Crystal	System	Method	Remark	Shortest bond from adsorbate O to surface Ge [Å]	Largest change in O-O bond length on adsorption [Å]
O3 adsorbed on bare Ge(111), with adatoms and rest atoms (2×2)	coverage 0.60 per nm², intact	r²SCAN+rVV10	at best metastable, as a reacted form is lower in r2SCAN+rVV10; a bond of the surface opens	1.87	0.196